Simulation summary

When the reaction Ti-O + NH3 → Ti-NH2 + H-O of one molecule with one Ti-O bond in amorphous SrTiO₃ network (attack on Ti in one TiO4 unit, breaking a representative 1.78 Å bond to O with 1 Ti and 3 Sr neighbors at 99°, 108° and 133° to that bond) is calculated with PBE0-D3(BJ) on r2SCAN+rVV10 geometries (remark: not checked against measurements; a learned potential made the glass; other bonds change too; the search is unsure in glasses with a metal), the energy of the pre-reaction complex relative to the gas-phase molecule and the bare glass is 0.14 eV.
When the reaction Al-O + H2 → Al-H + H-O of one molecule with one Al-O bond in amorphous Al₂SiO₅ network (one bond chosen for a low-lying TS, d(Al–O) = 1.92 Å, ∠Al–O–Al = 124° and 127° from this bond, 5 O on the attacked Al, 3 Al on the leaving O) is calculated with rev-vdW-DF2 on r2SCAN+rVV10 geometries (remark: not checked against measurements; a learned potential made the glass; the search is unsure in glasses with a metal), the energy of the pre-reaction complex relative to the gas-phase molecule and the bare glass is -0.17 eV.
We ran r2SCAN+rVV10 on the reaction Ge-Se + HF → Ge-F + H-Se of one molecule with one Ge-Se bond in amorphous GeSe₂ network (attack on the Ge of an GeSe2 unit at one 2.56 Å bond chosen for a low saddle point, leaving Se shared by 2 Ge with a bridging angle of 111°) (remark: not checked against measurements; a learned potential made the glass) and found that its energy of the pre-reaction complex relative to the gas-phase molecule and the bare glass is -0.15 eV.
We ran r2SCAN+rVV10 on the reaction In-O + H2 → In-H + H-O of one molecule with one In-O bond in amorphous In₂O₃ network (site: one bond selected for low TS energy, length: 2.13 Å, attacked In neighbours: 5 O, leaving O neighbours: 4 In, angles to the bond at O: 102°, 112°, 141°) (remark: not checked against measurements; a learned potential made the glass; other bonds change too; the search is unsure in glasses with a metal; includes a lasting rearrangement of the glass) and found that its energy of the pre-reaction complex relative to the gas-phase molecule and the bare glass is 0.83 eV.
We ran r2SCAN+rVV10 on the reaction Si-O + H2 → Si-H + H-O of one molecule with one Si-O bond in amorphous MgSiO₃ network (at one 1.65 Å bond between the attacked Si (bonded to 4 O) and the leaving O (bonded to 1 Si and 2 Mg, at 93° and 113° to the bond), selected for its low transition state) (remark: not checked against measurements; a learned potential made the glass; the search is unsure in glasses with a metal) and found that its energy of the pre-reaction complex relative to the gas-phase molecule and the bare glass is 0.10 eV.
When the reaction Si-CH3 + H2S → Si-SH + CH4 of one molecule with one Si-CH3 bond in a-SiC:H (42 at.% H, Si₄₀C₄₄H₆₀) (for cleavage of one typical Si–C bond of length 1.86 Å, Si center bound to 4 C, departing C bound to 3 H and 1 Si, angles at C of 107°, 113° and 114° to the bond) is calculated with rev-vdW-DF2 on r2SCAN+rVV10 geometries (remark: not checked against measurements; the glass is a bond-switching model), the energy of the pre-reaction complex relative to the gas-phase molecule and the bare glass is 0.06 eV.
When the reaction Si-O + CH3OH → Si-OCH3 + H-O of one molecule with one Si-O bond in methyl-terminated OSG (SiCOH) with Me/Si = 1.0 (Si₂₂C₂₂O₃₃H₆₆ cell) (a single 1.63 Å bond, picked for its low product energy, between the attacked Si (bound to 4 O) and the leaving O (bound to 2 Si, bond angle 128°)) is calculated with rev-vdW-DF2 on r2SCAN+rVV10 geometries (remark: not checked against measurements; the glass is a bond-switching model), the energy of the pre-reaction complex relative to the gas-phase molecule and the bare glass is 0.05 eV.
When the reaction Si-H + NH3 → Si-NH2 + H2 of one molecule with one Si-H bond in Si-rich hydrogenated amorphous silicon nitride (a-SiN:H, 13 at.% H, Si₅₂N₅₆H₁₆ supercell) (at one 1.49 Å bond picked for a low product, with the attacked Si bonded to 1 H, 2 N and 1 Si, and the leaving H to 1 Si) is calculated with r2SCAN on r2SCAN+rVV10 geometries (remark: not checked against measurements; the glass is a bond-switching model), the energy of the pre-reaction complex relative to the gas-phase molecule and the bare glass is -0.21 eV.
When the reaction As-As + H2 → As-H + H-As of one molecule with one As-As bond in amorphous As₂Se₃ network (at one 2.54 Å bond picked for a low product, with the attacked As bonded to 2 Se and 1 As, and the leaving As to 2 Se and 1 As at angles of 84° and 114° to the bond) is calculated with rev-vdW-DF2 on r2SCAN+rVV10 geometries (remark: not checked against measurements; a learned potential made the glass), the energy of the pre-reaction complex relative to the gas-phase molecule and the bare glass is 0.05 eV.
When the reaction Al-N + NH3 → Al-NH2 + H-N of one molecule with one Al-N bond in amorphous Al₃O₃N network (attack at Al with 2 O and 2 N nearest neighbors, breaking a typical 1.92 Å bond to N, which has 4 Al neighbors and bond angles of 100°, 101° and 113° with that bond) is calculated with PBE0-D3(BJ) on r2SCAN+rVV10 geometries (remark: not checked against measurements; a learned potential made the glass; other bonds change too; the search is unsure in glasses with a metal; includes a lasting rearrangement of the glass), the energy of the pre-reaction complex relative to the gas-phase molecule and the bare glass is 1.26 eV.
When the reaction Si-O + H2S → Si-SH + H-O of one molecule with one Si-O bond in fluorinated silicate glass (SiOF) containing 7 at.% F (Si₃₆F₈O₆₈ cell) (site selected as typical, Si–O distance 1.62 Å, first shell of 4 O for the attacked Si and 2 Si for the leaving O, Si–O–Si = 142°) is calculated with r2SCAN+rVV10 (remark: not checked against measurements; the glass is a bond-switching model), the energy of the pre-reaction complex relative to the gas-phase molecule and the bare glass is -0.49 eV.
When the reaction Si-O + NH3 → Si-NH2 + H-O of one molecule with one Si-O bond in amorphous ZrSiO₄ network (for cleavage of one 1.68 Å bond chosen for its low final-state energy, with attack on Si bound to 4 O and the leaving O bridging 1 Si and 2 Zr at 101° and 129° to the cleaved bond) is calculated with r2SCAN+rVV10 (remark: not checked against measurements; a learned potential made the glass; other bonds change too; the search is unsure in glasses with a metal), the energy of the pre-reaction complex relative to the gas-phase molecule and the bare glass is -1.24 eV.
When the reaction Ge-O + HBr → Ge-Br + H-O of one molecule with one Ge-O bond in amorphous GeO₂ network (site selected as typical, Ge–O distance 1.74 Å, first shell of 4 O for the attacked Ge and 2 Ge for the leaving O, Ge–O–Ge = 127°) is calculated with r2SCAN on r2SCAN+rVV10 geometries (remark: not checked against measurements; a learned potential made the glass), the energy of the pre-reaction complex relative to the gas-phase molecule and the bare glass is -0.22 eV.
When the reaction Si-C + H2 → Si-H + H-C of one molecule with one Si-C bond in amorphous SiCN:H with a hydrogen content of 21 at.% (simulation cell Si₄₆N₃₂C₂₆H₂₈) (single site selected for a low product, r(Si–C) = 1.9 Å, 2 N + 2 C on the attacked Si, 3 Si on the leaving C, angles to the bond 110°/117°) is calculated with r2SCAN+rVV10 (remark: not checked against measurements; the glass is a bond-switching model; this glass's gap and easiest reactions may be those of defects), the energy of the pre-reaction complex relative to the gas-phase molecule and the bare glass is 0.78 eV.
We ran r2SCAN+rVV10 on the reaction Al-O + NH3 → Al-NH2 + H-O of one molecule with one Al-O bond in amorphous LaAlO₃ network (attack on Al in one AlO4 unit, breaking a representative 1.81 Å bond to O with 2 Al and 2 La neighbors at 94°, 97° and 158° to that bond) (remark: not checked against measurements; a learned potential made the glass; other bonds change too; the search is unsure in glasses with a metal) and found that its energy of the pre-reaction complex relative to the gas-phase molecule and the bare glass is 0.45 eV.
When the reaction Si-OH + H2S → Si-SH + H2O of one molecule with one Si-OH bond in a-SiO₂ with OH:Si = 1:6 (Si₃₆O₇₅H₆ cell) (attack at Si 4-fold coordinated by O, leaving O linked to 1 H and 1 Si with a 118° bond angle, one 1.62 Å bond chosen for low product energy) is calculated with r2SCAN+rVV10 (remark: not checked against measurements; the glass is a bond-switching model), the energy of the pre-reaction complex relative to the gas-phase molecule and the bare glass is -0.65 eV.